With DFT (PBEsol), we obtain for TiSnO4 [P63mc] an enthalpy of formation of -2.18 eV per atom.
With DFT (PBE), we obtain for the calcium iron nickel arsenide CaFe2Ni3As3 [Cmcm, no. 63] an enthalpy of formation of -0.41 eV per atom.
With DFT (PBEsol), we obtain for the barium tin titanium oxide BaSnTi2O6 [P4/mmm, no. 123] an enthalpy of formation of -2.76 eV per atom.
Calculations on KAlHf2O6 [Amm2] with DFT-LDA yield an enthalpy of formation of -3.20 eV per atom.